Computed values

- K2 O3 Re1 (P6_3/mcm, #193): HSE calculated direct band gap 3.39 eV, calculated SOC-corrected band gap 3.09 eV, calculated minimum direct band gap with spin-orbit coupling 3.10 eV
- Dy1 Li1 O2 (Pnma, #62): HSE (remark: 4f levels left out) calculated direct band gap 6.31 eV
- Mn2Co2Ni2InAl (P-4m2): r²SCAN average Bader charge of Mn 0.53 e, average Bader charge of Co -0.67 e, average Bader charge of Ni -0.88 e, average Bader charge of In 0.25 e, average Bader charge of Al 1.79 e
- Mn1 O6 Sr2 W1 (C2/m, #12): r2SCAN+U E_f -2.78 eV atom⁻¹
- C14H16N2O3 (P-1, #2): r2SCAN+rVV10 shifted to the HSE06 gap energy at which direct absorption first reaches 1 per micrometre 3.46 eV, calculated energy difference ΔE (absorption onset minus band gap) 0.08 eV, energy at which direct absorption first reaches 10 per micrometre 3.60 eV, direct-transition absorption coefficient α(589 nm) 0.00 per μm, η_max of an ideal 0.5 μm thick solar cell (direct transitions only) 1.4 %
- Ag4 Sn1 Sr2 Zn3 (P-4m2, #115): r²SCAN unscreened free-carrier plasma energy ħω_p 4.67 eV, smallest principal Drude plasma energy ħω_p 3.67 eV, lowest bulk plasmon energy 9.72 eV, −ε1/ε2 at 633 nm 1.4, αs (opaque sample) 25 %, luminous transmittance of a 10 nm thick film 32 %
- Mg1 Rh2 Si2 Y1 (P-3m1, #164): r²SCAN main component Vzz of the EFG tensor at Y -0.56 ×10²¹ V/m², quadrupole asymmetry parameter for yttrium 0.00, main component Vzz of the EFG tensor at Mg 2.33 ×10²¹ V/m², quadrupole asymmetry parameter for magnesium 0.00, magnitude of the Mg quadrupole coupling constant 11.2 MHz, highest nuclear quadrupole resonance frequency of magnesium 3.36 MHz
- Ba1 Bi1 K1 O4 (I4mm, #107): r²SCAN in-plane (ab) hole effective mass 5.5 mₑ, hole mass parallel to the c-axis 2.7 mₑ
- ζ-divanadium pentoxide: r²SCAN elastic stiffness constant C46 -9.5 GPa
- Ba1 Ge1 Mg1 (P6_3/mmc, #194): r2SCAN shifted to the HSE06 gap calculated energy difference ΔE (absorption onset minus band gap) 0.20 eV, energy at which direct absorption first reaches 10 per micrometre 0.99 eV, direct-transition absorption coefficient α(589 nm) 50 per μm, η_max of an ideal 0.5 μm thick solar cell (direct transitions only) 3.0 %
- Cl3 O2 Rb8 (C2/m, #12): r2SCAN+rVV10 nearest-neighbour bond length d(Rb–O) 2.63 Å, nearest-neighbour bond length d(Rb–Cl) 3.14 Å
- Fe1 Gd1 Si1 (P4/nmm, #129): r²SCAN lightness in the CIE L*a*b* color space 73, CIELAB a* 1, color parameter b* 3, metric chroma C*ab 4
- Cl3 Er1 N1 Y1 (C2/m, #12): r2SCAN+rVV10 volume per atom 21.9 Å^3/atom
- Co1 Hf2 Zn1 (P4/mmm, #123): r²SCAN logarithmic derivative of the magnetic moment with respect to volume 1.01, modulus of hydrostatic compression 134 GPa
- As1 La2 S1 (P4/mmm, #123): r2SCAN+rVV10 plasma frequency 4.10 eV, √⟨v_F²⟩ 6.90 ×10⁵ m/s, electrical resistivity times electron MFP 20.6 ×10⁻¹⁶ Ω m², lowest plasma frequency ωp 4.03 eV, Drude plasma energy (maximum over directions) 4.24 eV, product of bulk resistivity and mean free path (ρ0λ) along the optimal axis 20.0 ×10⁻¹⁶ Ω m²
- Al2 Mg6 Zn1 (P-62m, #189): r²SCAN imaginary part of the dielectric constant due to interband transitions at 3 eV 6.4, imaginary part of the dielectric constant due to interband transitions at 5 eV 1.1
- MgPd5Zn4 (P4/mmm): r²SCAN ρλ product along the least favorable axis 13.4 ×10⁻¹⁶ Ω m²
- La8As4Se3 (C2/m): r2SCAN+rVV10 number of electrons in occupied 5d states per La atom 2.0, number of electrons in occupied 4f states per La atom 0.2, La 4f-band center vs. EF (occupied states) -2.24 eV, number of electrons in occupied 4s states per As atom 1.5, As 4s-band center vs. EF (occupied states) -10.48 eV, number of electrons in occupied 4p states per As atom 3.7
- Ni3Au2Ga8 (Cmmm): r²SCAN imaginary part of the dielectric constant due to interband transitions at 0.5 eV 76, imaginary part of the dielectric constant due to interband transitions at 0.75 eV 55, imaginary part of the dielectric constant due to interband transitions at 1 eV 37, imaginary part of the dielectric constant due to interband transitions at 1.25 eV 27, imaginary part of the dielectric constant due to interband transitions at 1.5 eV 25, imaginary part of the dielectric constant due to interband transitions at 2 eV 21
- Gd2MgO2Se2 (P42/nmc): r²SCAN number of electrons in occupied 4p states per Se atom 5.1, VBM-referenced center of mass of the occupied Se 4p partial DOS -1.77 eV
- LaY2As3 (Immm): r2SCAN+rVV10 wavelength of the reflectance dip 530 nm, reflectance at the dip 34 %
- Fe4 Ni1 Rh5 (P4/mmm, #123): r²SCAN lightness in the CIE L*a*b* color space 81, CIELAB a* 1, color parameter b* -2, metric chroma C*ab 3
- Ag1 F6 Mg1 Tl1 (P4_2nm, #102): r²SCAN effective mass of electrons 0.60 mₑ
- Ge2 Ir2 La1 (P4/nmm, #129): r²SCAN g(EF) 0.52 per eV per atom